[r2SCAN+U] CrVO4-type VPO4: mean spins with what they induce (V) = 2 μB